r2SCAN+rVV10 run on amorphous SiO2 surface with 4.1 OH nm⁻², etch step (*O)SiF3 + HF(g) → *OH + SiF4(g) (HF breaking the last Si-O back bond; once the site has reacted with 2 HF), site with one Si atom initially bonded to three F (1.57, 1.57, 1.57 Å) and one O (1.59 Å), 1.45 nm² surface cell (remark: this method missed its lab check on barriers; one patch of a glass that a learned potential made; one site of one small amorphous model; the surface is metastable, as it has a lower form) finished: E_a from the adsorbed state = 1.38 eV, transition-state energy relative to the separated reactants = 0.56 eV, energy barrier of the back reaction from the adsorbed products = 0.94 eV
ωB97M-V//r2SCAN+rVV10 run on Si(100)-(2×1), with one OH and one H on each dimer, and every OH on the same side of the row, etch step (*Si)2(*SiH)Si(OH) + H2O(g) → (*Si)2Si(OH)2 + *SiH2 (H2O breaking the Si-Si dimer bond), 1.18 nm² cell (remark: r2SCAN+rVV10 missed its lab check on barriers) finished: E_a from the adsorbed state = 1.52 eV, transition-state energy relative to the separated reactants = 0.91 eV, activation energy of the reverse reaction = 2.01 eV